DFT results

Within PBEsol ΔSCF on r2SCAN geometries, the Nb_Zr-Y_Zr complex in monoclinic ZrO₂ (charge 0, atom: Y with 7 O at 2.16 to 2.33 Å, part of the defect) (remark: such values missed their lab check, which had only other elements) is found to have an Y 3d XPS chemical shift vs. Y on the Zr site (q = -1) of 0.27 eV.